First-principles data

* wurtzite CoO(0001) with 5.7 bridging OH per nm² (a model of cobalt's native oxide), reaction O-[C6H11]* + MoO2Cl2 → O-MoOCl2(O[C6H11])* at a full inhibitor layer of 3-hexyne (bound by hexyne + H* → C6H11*; 2.8 per nm²), less one molecule per cell,, 1.40 nm² cell: r²SCAN+rVV10 (remark: an unconfirmed saddle; its electronic state is in doubt) shorter reacting C–O bond distance at the saddle point 1.37 Å, larger reactive C-O separation at the transition state 1.80 Å, reacting Mo···O separation at the transition state 1.97 Å